We ran SevenNet-0 (machine-learned potential) on C1 Nb1 Ti1 [P3m1, trigonal] (remark: without LO-TO splitting) and found that its highest optical phonon frequency at Γ is 558 1/cm.
We ran SevenNet-0 (machine-learned potential) on Hf3ZrSe8 [Pmm2] and found that its wavenumber of the lowest-lying optical phonon at the Brillouin zone centre (negative if imaginary) is 50.54 1/cm.
We ran PET-OMat-S (machine-learned potential) on GaB3N2Sb2 [P3m1] (remark: doubtful: it includes the strain energy of another functional's geometry) and found that its formation enthalpy is 0.35 eV per atom.
We ran PET-OMat-S (machine-learned potential) on Fe2 Ni4 Pd1 Pt1 [Pmmm, orthorhombic] (remark: without LO-TO splitting) and found that its highest optical phonon frequency at Γ is 253 1/cm.
We ran PBEsol on a freestanding sheet of Al4 S1 Se2 Te1 (uniaxial ΔL/L0 = +2% along the in-plane direction orthogonal to a shortest lattice vector) and found that its in-plane lateral strain is -0.434 %.
When MnFeNi6 [P4/mmm] (+2.4% biaxial strain in the (110) plane, other dimensions held) is calculated with PBE, the average DOS within approximately ±0.2 eV of the Fermi level is 0.724 states/eV per atom, the spin polarization near the Fermi level is -44.83 %, the largest single-site spin moment (m_max) is 3.379 μB, the ΔE vs. the undeformed cell is 16.07 meV per atom and the ⟨σ∥⟩ (tension positive) is 9.608 GPa.
When Ca1 Ga3 H3 Sn3 Sr2 [R3, rhombohedral] is calculated with PBEsol, the cell volume per atom is 20.7 A^3/atom.
We ran SevenNet-l3i5 (machine-learned potential) on Cu1 Fe5 Se6 [P-3m1, trigonal] and found that its wavenumber of the lowest-lying optical phonon at the Brillouin zone centre (negative if imaginary) is 30.24 1/cm.